Calculated properties

Ti4IrC2 in Cmcm, No. 63 was studied in r2SCAN meta-GGA, where its per-atom electron population of the occupied Ti(3d) states equals 2.8, its occupied Ti 3d band centre relative to EF equals -2.31 eV, its per-atom electron population of the occupied Ir(5d) states equals 7.9, its occupied Ir 5d band centre relative to EF equals -3.30 eV, its per-atom electron population of the occupied C(2p) states equals 3.4 and its occupied C 2p band centre relative to EF equals -3.10 eV.
GdCu2Zn3 in P6/mmm, No. 191 was studied in r2SCAN meta-GGA, where its per-atom electron population of the occupied Zn(3d) states equals 10 and its occupied Zn 3d band centre relative to EF equals -7.46 eV.